DFT results

crystal & symmetry & method & computed band gap [eV] & measured \\
\hline
RbSrBi & Pnma, #62 & DD-r²SCANH with spin-orbit coupling & 1.48 & - \\
NiZrS$_2$ & C2/m, #12 & r²SCAN & 0.00 & - \\
FeNbO$_4$ & P2$_1$2$_1$2, #18 & r²SCAN+rVV10 & 1.87 & FeNbO4 (phase not stated): band gap = 2.05 eV (indirect, photoelectrolysis quantum efficiency) \\
Au$_2$TeS$_2$ & P2/c, #13 & r²SCAN+rVV10 & 0.60 & - \\